DFT results

| Formula | Symmetry | Case | Method | Remark | Result |
|---|---|---|---|---|---|
| orthorhombic PtRhO4 | Cmmm | uniaxial [010] strain of -1.5% | MACE-MPA-0 (machine-learned potential) | - | elastic strain energy 2.183 meV/atom; tension-positive uniaxial stress -4.272 GPa |
| tetragonal ordered Mg0.5Zn0.5O | P4/mmm | uniaxial [100] strain of -4.5% | PET-OMat-S (machine-learned potential) | - | elastic strain energy 16.74 meV/atom; tension-positive uniaxial stress -12.26 GPa |
| ZrTaNbN3 | Amm2 | +1.5% uniaxial strain along [100], other dimensions held | PET-OMat-S (machine-learned potential) | - | elastic strain energy 4.021 meV/atom; tension-positive uniaxial stress 7.398 GPa |
| orthorhombic HfFe2Si2 | Pbcm | -4.5% (100) biaxial strain | GGA-PBE | doubtful | elastic strain energy 76.51 meV/atom |
| hexagonal AlBaGe | P-6m2 | +2.25% (0001) biaxial strain | PET-OMAD-S (machine-learned potential) | - | elastic strain energy 9.724 meV/atom; half-trace of the in-plane stress tensor (compression negative) 2.333 GPa |
| AlNb2C MAX phase | - | +1% (11-20) biaxial strain | PET-OMat-S (machine-learned potential) | - | elastic strain energy 2.861 meV/atom; half-trace of the in-plane stress tensor (compression negative) 3.068 GPa |
| Sn3Si | P-4m2 | +1.6% uniaxial strain along [110] | GGA-PBEsol | - | elastic strain energy 1.190 meV/atom; tension-positive uniaxial stress 0.849 GPa |
| orthorhombic B5N2P3 | Imm2 | +3% (010) biaxial strain | GGA-PBE | - | elastic strain energy 24.57 meV/atom; half-trace of the in-plane stress tensor (compression negative) 13.86 GPa |
| cubic strontium titanium oxide | Pm-3m | +1.5% strain along the [111] axis, no transverse cell relaxation | GGA-PBEsol | - | elastic strain energy 2.467 meV/atom; tension-positive uniaxial stress 4.829 GPa |
| monoclinic ordered Sn0.5Ge0.5O2 | P21/c | -0.75% (100) biaxial strain | rigid-ion Morse (force field) | - | elastic strain energy 1.758 meV/atom; half-trace of the in-plane stress tensor (compression negative) -3.574 GPa |
| Bi2O2Se | I4/mmm | +1.6% biaxial strain in the (110) plane | SevenNet-0 (machine-learned potential) | - | elastic strain energy 4.211 meV/atom; half-trace of the in-plane stress tensor (compression negative) 2.164 GPa |
| orthorhombic ordered Hf0.75Zr0.25O2 | Pmm2 | +2.4% (100) biaxial strain | GGA-PBE | - | elastic strain energy 8.798 meV/atom; half-trace of the in-plane stress tensor (compression negative) 4.994 GPa |
| α-trigermanium tetranitride | - | -1.6% (0001) biaxial strain | PET-OMAD-S (machine-learned potential) | - | elastic strain energy 6.821 meV/atom; half-trace of the in-plane stress tensor (compression negative) -5.523 GPa |
| trigonal InGa2P3 | P3m1 | -0.75% (0001) biaxial strain | GFN1-xTB (tight binding) | - | elastic strain energy 1.170 meV/atom; half-trace of the in-plane stress tensor (compression negative) -1.094 GPa |
| tetragonal SnPbSSe | P4/mmm | uniaxial [110] strain of +1% | LDA | - | elastic strain energy 1.133 meV/atom; tension-positive uniaxial stress 1.463 GPa |
| ScGaN2 | P-4m2 | +4.5% uniaxial strain along [100] | revPBE | - | elastic strain energy 13.53 meV/atom; tension-positive uniaxial stress 6.807 GPa |
| WMo3O12 | - | sheet, +2% uniaxial strain in its plane, at right angles to a shortest lattice vector, other dimensions held | r²SCAN | doubtful | elastic strain energy 4.014 meV/atom |
| MgZn6O7 | Cm | +1.5% biaxial strain in the (001) plane, other dimensions held | rigid-ion Morse (force field) | - | elastic strain energy 5.057 meV/atom; half-trace of the in-plane stress tensor (compression negative) 4.449 GPa |
| rhombohedral scandium orthoaluminate (ScAlO3) | R3c | uniaxial [11-20] strain of +3.6% | MACE-MPA-0 (machine-learned potential) | - | elastic strain energy 11.31 meV/atom; tension-positive uniaxial stress 10.13 GPa |
| Ti2CO2 | I-4m2 | +2.4% biaxial strain in the (110) plane, other dimensions held | PBE+D3(BJ) | - | elastic strain energy 5.928 meV/atom; half-trace of the in-plane stress tensor (compression negative) 3.272 GPa |
| orthorhombic ordered Ge0.875Si0.125 | Amm2 | applied [001]–[100] shear of +6.75% | revPBE | - | elastic strain energy 17.67 meV/atom; tangential stress 3.542 GPa |
| monoclinic ordered In0.5Ga0.5P | Cm | +1% (001) biaxial strain | GGA-PBEsol | - | elastic strain energy 1.723 meV/atom; half-trace of the in-plane stress tensor (compression negative) 1.271 GPa |
| 2H-germanium | - | +2.4% strain along the [11-20] axis, no transverse cell relaxation | AM05 | - | elastic strain energy 5.012 meV/atom; tension-positive uniaxial stress 2.885 GPa |
| PbSnO3 | I4/m | -2% biaxial strain in the (001) plane | SevenNet-l3i5 (machine-learned potential) | - | elastic strain energy 2.485 meV/atom; half-trace of the in-plane stress tensor (compression negative) -1.149 GPa |
| rhombohedral lead hafnium oxide (PbHfO3) | R3m | +1% (0001) biaxial strain | LDA | - | elastic strain energy 2.417 meV/atom; half-trace of the in-plane stress tensor (compression negative) 2.910 GPa |
| monoclinic ordered Ge0.5Si2.5N4 | Pm | ε_biax = -4.5% in the (001) plane, all other strains zero | PET-MAD-S 1.6 (machine-learned potential) | - | elastic strain energy 80.77 meV/atom; half-trace of the in-plane stress tensor (compression negative) -29.31 GPa |
| wurtzite Si0.5Ge0.5 | - | -4.5% strain along the [11-20] axis, no transverse cell relaxation | GFN1-xTB (tight binding) | - | elastic strain energy 21.69 meV/atom; tension-positive uniaxial stress -6.982 GPa |
| tetragonal ordered Hf0.25Zr0.5Ti0.25O2 | I-4 | uniaxial [110] strain of -1% | MACE-MPA-0 (machine-learned potential) | - | elastic strain energy -0.414 meV/atom; tension-positive uniaxial stress 1.023 GPa |
| ε-tantalum(III) nitride | P-62m | -3% (0001) biaxial strain | GGA-PBEsol | - | elastic strain energy 46.95 meV/atom; half-trace of the in-plane stress tensor (compression negative) -22.61 GPa |
| orthorhombic ordered In0.25Al0.75Sb | Pmm2 | -2.25% (100) biaxial strain | GGA-PBE | - | elastic strain energy 9.771 meV/atom; half-trace of the in-plane stress tensor (compression negative) -2.225 GPa |
| WC-type tungsten mononitride | - | uniaxial [1-100] strain of -1% | PET-OMat-S (machine-learned potential) | - | elastic strain energy 1.408 meV/atom; tension-positive uniaxial stress -4.719 GPa |
| monoclinic NbTaO5 | Pm | +2% strain along the [100] axis, no transverse cell relaxation | GGA-PBEsol | - | elastic strain energy 5.232 meV/atom; tension-positive uniaxial stress 6.287 GPa |